First-principles data

ZrMn6GaSi5 (P-6m2)
functional: SevenNet-0 (machine-learned potential)
formation enthalpy: -0.5 eV atom⁻¹